Simulation summary

| Compound | Space group | System | Theory | Remark | Result |
|---|---|---|---|---|---|
| Ni$_4$V$_2$Ge$_5$ | Ibam | +2% uniaxial strain along [100] | r2SCAN meta-GGA | - | distance from Ge to its farthest first-shell neighbor 2.646 Å; mean transverse strain ε$_{trans}$ -0.569 % |
| V$_2$Ni$_5$Pd$_5$ | Pmmm | on the lattice of Nb2Ni5Pd5 | r2SCAN meta-GGA | doubtful | near-Fermi-level density of states (DOS, window half-width ≈ 0.4 eV) 1.070 states/eV per atom; electron spin polarization in an energy window around E$_F$ 43.63 %; highest spin moment of any atom 1.674 μ_B |
| Co$_2$B$_3$ | P6$_3$/mmc | - | HSE06 hybrid DFT | - | formation energy per atom 0.16 eV/atom |
| Zr$_8$Fe$_3$Pt | C222 | - | OFR2 | - | near-Fermi-level density of states (DOS, window half-width ≈ 0.4 eV) 1.062 states/eV per atom |
| ordered Mg$_{0.5}$Zn$_{0.5}$Pt$_3$ | Fm$\bar{3}$m | -2.4% biaxial strain in the (111) plane | rVV10 | - | volume 15.3 Å³ per atom |
| TiSiO$_4$ | Pmmm | -1% biaxial strain in the (001) plane | DFT (PBEsol) | doubtful | direction-averaged optical dielectric constant 5.782; long-wavelength index of refraction (isotropic average) 2.405 |
| B$_8$AsP$_3$Sb$_4$ | C2 | - | DFT (PBEsol) | - | formation energy per atom 0.07 eV/atom |
| RuCo$_2$Ni | Cm | at 8 GPa | r2SCAN meta-GGA | - | near-Fermi-level density of states (DOS, window half-width ≈ 0.2 eV) 1.037 states/eV per atom; mean Fermi velocity ⟨v$_F$⟩ 2.879 10⁵ m/s; electron spin polarization in an energy window around E$_F$ -31.52 %; highest spin moment of any atom 1.883 μ_B |
| Co$_2$Ag$_3$Al$_3$ | P4/mmm | - | vdW-DF-cx | - | near-Fermi-level density of states (DOS, window half-width ≈ 0.2 eV) 0.505 states/eV per atom; electron spin polarization in an energy window around E$_F$ 5.24 %; highest spin moment of any atom 0.395 μ_B |
| RuFe$_2$ZnC | P4/mmm | - | DFT (PBEsol) | - | magnetic moment 0.77 μB per atom |
| Na3LiO4 | Amm2 | - | DFT (PBEsol) | - | formation energy per atom -1.12 eV/atom |
| La2YCu3O6 | C2/m | +3% biaxial strain in the (001) plane | DFT (PBEsol) | - | distance from O to its farthest first-shell neighbor 1.807 Å; strain component in the direction normal to (001) -3.910 % |